Calculations on PtSe2Cl6 [P-1] with rVV10 yield a theoretical smallest direct gap of 1.492 eV.

With HSE06, we obtain for TaMg<sub>2</sub>N<sub>3</sub> [C2/c] a theoretical smallest direct gap of 3.437 eV and a hole mass (harmonic mean over directions) of 0.590 m_e.